First-principles data

With PBEsol on HSE06 geometries, we obtain for Sn on Si's site next to interstitial H in diamond cubic Si [Fd-3m] (charge 0, spin 1/2, about C3v symmetry, nucleus: Si with 4 Si at 2.35 to 2.36 Å, 6.02 Å from the atom with the most spin, mean of 3 alike) (remark: this charge is never the stable one; sensitive to the k-mesh; rough, as it's sensitive to the k-mesh; the isotropic part lacks core polarization) a ²⁹Si Fermi contact term of -4.64 MHz and an axial spin-dipolar term b of the ²⁹Si A-tensor (A∥ = a_iso + 2b) of -1.39 MHz.

With DD-PBE0 on HSE06 geometries, we obtain for As on Si's site next to a vacancy of Si in 4H-SiC [P63mc] (4H polytype, charge -2, spin 1/2, on the quasi-cubic site of Si and the quasi-cubic site of Si, about C1 symmetry, nucleus: Si with 4 C at 1.83 to 1.90 Å, 1.83 Å from the atom with the most spin) (remark: the isotropic part lacks core polarization) a ²⁹Si Fermi contact term of 30.0 MHz and an axial spin-dipolar term b of the ²⁹Si A-tensor (A∥ = a_iso + 2b) of 0.70 MHz.

Calculations on an iron interstitial (Feᵢ) in alpha-quartz O₂Si (charge +1, spin 3/2, about C2 symmetry, nucleus: Si with 4 O at 1.60 to 1.65 Å, 2.94 Å from the atom with the most spin, mean of 2 alike) with PBEsol on HSE06 geometries (remark: the isotropic part lacks core polarization) yield a ²⁹Si Fermi contact term of -0.45 MHz and an axial spin-dipolar term b of the ²⁹Si A-tensor (A∥ = a_iso + 2b) of -0.55 MHz.

With HSE, we obtain for a substitutional manganese impurity at the silicon site (Mn_{Si}) in beta-N₄Si₃ (charge -2, spin 5/2, about Cs symmetry, nucleus: Si with 4 N at 1.64 to 1.75 Å, 2.94 Å from the atom with the most spin, mean of 3 alike) (remark: the isotropic part lacks core polarization) a ²⁹Si Fermi contact term of -3.46 MHz and an axial spin-dipolar term b of the ²⁹Si A-tensor (A∥ = a_iso + 2b) of -0.52 MHz.